Calculated properties

[r2SCAN+rVV10] (2,4-dimethylpentadienyl)(ethylcyclopentadienyl)ruthenium adsorbed on bare Mo(110), molecularly adsorbed at 0.89 per nm² (remark: partly dissociated, with a bond stretched by over 18%): net Bader charge of the adsorbate = -1.85 e